DFT results

orthorhombic Ag<sub>4</sub>AuRh [Pmmm] by DFT-HSE06 => average DOS within approximately ±0.2 eV of the Fermi level 0.260 states/eV per atom, spin polarization P close to the Fermi level -15.79 %, G<sub>Hill</sub> 32.91 GPa, Hill-averaged Young's modulus 89.78 GPa, largest local spin magnetic moment μ<sub>spin</sub> 1.056 μB, Poisson's ratio (Voigt–Reuss–Hill average) 0.364
ScCo4Zn [F-43m], +4.5% uniaxial strain along [111] by MS-B86bl => average DOS within approximately ±0.2 eV of the Fermi level 0.796 states/eV per atom, spin polarization P close to the Fermi level -54.47 %, largest local spin magnetic moment μ<sub>spin</sub> 1.563 μB, strain energy E<sub>s</sub> 3.456 meV per atom, stress along the uniaxial loading direction (positive for tension) 4.899 GPa